Calculated properties

WSi2 (P6/mmm); PET-OMat-S (machine-learned potential); lowest zone-centre optic mode frequency (negative when imaginary): -146.7 cm-1
columbite titanium(IV) oxide, -0.5% uniaxial strain along [001]; vdW-DF-C09; lowest zone-centre optic mode frequency (negative when imaginary): 154.0 cm-1